Calculated properties

When an In atom (neighbours O at 2.04, 2.13, 2.14, 2.18 and 2.30 Å; nearest metal Zn at 3.14 Å; 3.21 Å from the defect) at interstitial H (charge +1; as a hydroxyl; nearest metals Zn at 2.5 Å, Zn at 2.6 Å, Zn at 2.6 Å, In at 2.7 Å and In at 3.2 Å) in low-density a-InGaZnO4 (ρ = 5.24 g/cm³) is calculated with r2SCAN ΔSCF (remark: not checked against measurements; a learned potential made the glass; includes a lasting rearrangement of the glass; without the cell's charged background, about 0.2 eV higher per unit of positive charge), the core-level In 3d binding-energy shift (relative to its element's mean in the defect-free film) is -0.11 eV.

We ran LAK ΔSCF on r2SCAN geometries on an In atom (with a share of the trapped electrons; neighbours O at 2.05, 2.20, 2.30 and 2.50 Å; nearest metal In at 2.90 Å; 3.86 Å from the defect) at interstitial H (charge -1; as a hydroxyl; nearest metals In at 2.7 Å, In at 2.9 Å, In at 2.9 Å, In at 3.0 Å and In at 3.2 Å) in amorphous In2O3 (remark: not checked against measurements; a learned potential made the glass; the structure isn't a minimum in HSE06; it may ionize in a larger cell; metals trap two of the electrons, and in HSE06 such forms are almost never as stable as charge +1; includes a lasting rearrangement of the glass; without the cell's charged background, about 0.2 eV higher per unit of positive charge) and found that its core-level In 3d binding-energy shift (relative to its element's mean in the defect-free film) is -0.43 eV.

We ran LAK ΔSCF on r2SCAN geometries on an In atom (neighbours O at 2.03, 2.06, 2.15, 2.17 and 2.21 Å; nearest metal Ga at 3.17 Å) in non-crystalline In-Ga oxide of metal composition In:Ga = 1:1 (quenched structure 1, no defects) (remark: not checked against measurements; a learned potential made the glass) and found that its core-level In 3d binding-energy shift (relative to its element's mean in the defect-free film) is -0.13 eV.

We ran HSE06 ΔSCF on r2SCAN geometries on an In atom (neighbours O at 2.11, 2.16, 2.20, 2.27 and 2.36 Å; H at 1.96 Å; nearest metal Zn at 3.38 Å; 1.96 Å from the defect) at an O vacancy holding two H (charge +2; as one H on metal and a hydroxyl; the missing O was bonded to 4 In; nearest metals In at 2.0 Å, In at 2.1 Å, In at 2.4 Å, In at 2.6 Å and In at 3.5 Å) in amorphous In-Zn oxide (In:Zn = 1:1) (remark: not checked against measurements; a learned potential made the glass; without the cell's charged background, about 0.2 eV higher per unit of positive charge) and found that its core-level In 3d binding-energy shift (relative to its element's mean in the defect-free film) is -0.03 eV.

When an In atom (neighbours O at 2.11, 2.13, 2.16, 2.16, 2.17 and 2.33 Å; nearest metal Zn at 3.11 Å; 2.46 Å from the defect) at interstitial H (charge +1; as a hydroxyl; nearest metals In at 2.4 Å, In at 2.5 Å, In at 2.6 Å, Ga at 3.1 Å and In at 3.1 Å) in amorphous mixed oxide of indium, gallium and zinc in the atomic proportions 3:1:1 is calculated with r2SCAN ΔSCF (remark: not checked against measurements; a learned potential made the glass; without the cell's charged background, about 0.2 eV higher per unit of positive charge), the core-level In 3d binding-energy shift (relative to its element's mean in the defect-free film) is 0.06 eV.

We ran r2SCAN ΔSCF on an In atom (neighbours O at 2.01, 2.10, 2.11 and 2.20 Å; H at 1.99 Å; nearest metal In at 3.06 Å; 1.99 Å from the defect) at an O vacancy holding two H (charge +2; as one H on metal and a hydroxyl; the missing O was bonded to 4 In; nearest metals In at 2.1 Å, In at 2.2 Å, In at 2.3 Å, In at 2.3 Å and In at 3.4 Å) in amorphous mixed oxide of indium, gallium and zinc in the atomic proportions 10:1:1 (remark: not checked against measurements; a learned potential made the glass; without the cell's charged background, about 0.2 eV higher per unit of positive charge) and found that its core-level In 3d binding-energy shift (relative to its element's mean in the defect-free film) is 0.25 eV.

We ran HSE06 ΔSCF on an In atom (bonded to 3 O at 2.11 to 2.31 Å and 1 Al at 2.87 Å; 2.0 Å from the defect's centre; 0.9 Å into the amorphous InGaZnO4 from the interface) at an O vacancy (charge 0; 0.4 Å into the amorphous Al2O3 from the interface) in a stack of a-Al2O3-coated a-InGaZnO4 (remark: atoms' shifts narrowly missed their lab check; one small model of the interface; includes a wider rearrangement of the stack) and found that its core-level In 3d binding-energy shift (relative to the mean line inside the amorphous InGaZnO4 without the defect) is -0.23 eV.

When an In atom (neighbours O at 2.04, 2.07, 2.07 and 2.12 Å; nearest metal Zn at 3.23 Å; 2.21 Å from the defect) at an O vacancy (charge +2; the missing O was bonded to 3 In and 1 Zn; nearest metals In at 2.2 Å, In at 2.6 Å, Zn at 2.7 Å, In at 2.7 Å and In at 3.3 Å) in amorphous mixed oxide of indium, gallium and zinc in the atomic proportions 2:1:1 is calculated with r2SCAN ΔSCF (remark: not checked against measurements; a learned potential made the glass; includes a lasting rearrangement of the glass; without the cell's charged background, about 0.2 eV higher per unit of positive charge), the core-level In 3d binding-energy shift (relative to its element's mean in the defect-free film) is 0.53 eV.

We ran LAK ΔSCF on r2SCAN geometries on an In atom (with a share of the trapped electrons; neighbours O at 2.07, 2.18, 2.22, 2.31 and 2.48 Å; nearest metal In at 2.87 Å; 4.16 Å from the defect) at interstitial H (charge -1; as a hydroxyl; nearest metals Zn at 2.5 Å, Ga at 2.5 Å, In at 2.7 Å, In at 2.8 Å and Ga at 3.0 Å) in amorphous mixed oxide of indium, gallium and zinc in the atomic proportions 3:2:1 (remark: not checked against measurements; a learned potential made the glass; metals trap two of the electrons, and in HSE06 such forms are almost never as stable as charge +1; without the cell's charged background, about 0.2 eV higher per unit of positive charge) and found that its core-level In 3d binding-energy shift (relative to its element's mean in the defect-free film) is -0.18 eV.

We ran LAK ΔSCF on r2SCAN geometries on an In atom (neighbours O at 2.08, 2.11, 2.19, 2.23, 2.46 and 2.48 Å; nearest metal Ga at 3.17 Å; 2.74 Å from the defect) at interstitial H (charge +1; as a hydroxyl; nearest metals In at 2.7 Å, In at 2.8 Å, In at 2.8 Å, In at 3.0 Å and In at 3.0 Å) in non-crystalline In-Ga oxide of metal composition In:Ga = 3:1 (remark: not checked against measurements; a learned potential made the glass; includes a lasting rearrangement of the glass; without the cell's charged background, about 0.2 eV higher per unit of positive charge) and found that its core-level In 3d binding-energy shift (relative to its element's mean in the defect-free film) is 0.53 eV.

We ran LAK ΔSCF on r2SCAN geometries on an In atom (neighbours O at 2.02, 2.05, 2.13 and 2.13 Å; nearest metal Zn at 3.04 Å; 2.29 Å from the defect) at an O vacancy (charge +2; the missing O was bonded to 1 In, 1 Ga and 2 Zn; nearest metals Zn at 2.0 Å, Ga at 2.1 Å, In at 2.3 Å, Zn at 2.8 Å and Zn at 3.0 Å) in amorphous mixed oxide of indium, gallium and zinc in the atomic proportions 5:1:6 (remark: not checked against measurements; a learned potential made the glass; without the cell's charged background, about 0.2 eV higher per unit of positive charge) and found that its core-level In 3d binding-energy shift (relative to its element's mean in the defect-free film) is 0.46 eV.

When an In atom (neighbours O at 2.01, 2.03, 2.11 and 2.11 Å; nearest metal Zn at 3.20 Å; 2.57 Å from the defect) at an O vacancy (charge +2; the missing O was bonded to 2 In and 1 Zn; nearest metals Zn at 2.0 Å, In at 2.4 Å, In at 2.6 Å, In at 3.1 Å and Zn at 3.1 Å) in amorphous In-Ga-Zn oxide (In:Ga:Zn = 4:2:3) is calculated with r2SCAN ΔSCF (remark: not checked against measurements; a learned potential made the glass; without the cell's charged background, about 0.2 eV higher per unit of positive charge), the core-level In 3d binding-energy shift (relative to its element's mean in the defect-free film) is 0.62 eV.